Ba3GeO [Pm-3m] was studied in SevenNet-l3i5 (machine-learned potential), where its volume equals 32.7 Å³/atom.
Within r²SCAN, antiperovskite Lu₃AlC [Pm3̄m] is found to have a volume of 21.1 Å³/atom.
VCrSnC [P3̄m1] was studied in r²SCAN (remark: doubtful), where its volume equals 13.6 Å³/atom.
CsLaS2 [R-3m] was studied in MACE-MPA-0 (machine-learned potential), where its volume equals 33.2 Å³/atom.
SrAgBiSe3 [P21/m] was studied in HSE06, where its volume equals 27.5 Å³/atom.
ReB [I4₁/amd] was studied in MACE-MPA-0 (machine-learned potential), where its volume equals 10.1 Å³/atom.
MnCoGe [Pnma] was studied in r²SCAN, where its volume equals 13.0 Å³/atom.
Au2InSn [P-3m1] (2 + 2 superlattice) was studied in HSE06, where its volume equals 22.5 Å³/atom.
Within r²SCAN, Hf₃Ti₃Al₂ [P2₁/m] (2/2 superlattice) is found to have a volume of 18.5 Å³/atom.
MnCo₃Al₂Ga₂ [P4/mmm] (4/4 superlattice) was studied in PBEsol, where its volume equals 11.7 Å³/atom.
AgPtB [P6̄m2] (2/2 superlattice) was studied in r²SCAN, where its volume equals 13.4 Å³/atom.
LiBS₂ [I4̄2d] was studied in r²SCAN+D4, where its volume equals 14.6 Å³/atom.